DFT results

r2SCAN meta-GGA gives neutral antisite Zn on the Cu sublattice (ZnCu) (13-fold site) in Zn2Cu7 in P-62m (27-atom simulation cell) a mean outward NN displacement Δr around the defect of 0.012 Å and a largest displacement of a host atom of 0.036 Å.
PET-OMAD-S (machine-learned potential) gives a neutral Sc vacancy (VSc) (8-fold site) in CuIr2Sc3 in P4/mmm (pure-element reservoirs, 24-atom supercell) a defect formation enthalpy ΔHf of 3.97 eV.
rMS-RPBEl gives Cu substituting for Zn in Cd2HgZnTe4 in Amm2 (1 in 4) (remark: doubtful: it includes the strain energy of another functional's geometry) a substitution energy E_sub of 1.10 eV.
HSE06 hybrid DFT predicts that Tb2Ba3O5Cl2 in I4/mmm (remark: doubtful) has a theoretical largest spacing between adjacent energy levels near the Fermi level of 3.517 eV.
HSE06 hybrid DFT predicts that BiYSb4O8BrCl in I4mm (remark: doubtful: it includes the strain energy of another functional's geometry) has a mixing enthalpy with respect to I4/mmm Bi2Sb4O8BrCl and I4/mmm Y2Sb4O8BrCl of 3.560 meV atom⁻¹.
DFT (PBEsol) predicts that the (11-20) Al5NiPt3 surface in P3m1 (film thickness 6.2 Å) has a density of states within about 0.2 eV of the Fermi energy of 0.547 states/eV per atom.
DFT (PBEsol) predicts that the (110) CoMn3 surface in Fm-3m (film thickness 7.9 Å) (remark: doubtful) has an electron work function of 4.95 eV.
SCAN0 gives neutral antisite Te on the Hg sublattice (TeHg) (site 2 of 4) in ZnHg4Cd3Te8 in Pm (32-atom simulation cell) a theoretical largest spacing between adjacent energy levels near the Fermi level of 1.510 eV and a theoretical energy gap between occupied and unoccupied states of 1.510 eV.